According to DFT-HSE06, B on Si's site next to B on Si's site in β-Si3N4 (P63/m) (charge -1, spin 1/2, about Cs symmetry, nucleus: N with 1 B at 1.59 Å and 2 Si at 1.73 Å, 2.65 Å from the atom with the most spin, mean of 2 alike) has a principal ¹⁴N hyperfine value (smallest in size) of 2.09 MHz, a principal ¹⁴N hyperfine value (middle in size) of 2.13 MHz, a principal ¹⁴N hyperfine value (largest in size) of 5.55 MHz and a core-polarization part of the isotropic ¹⁴N hyperfine coupling of -0.90 MHz.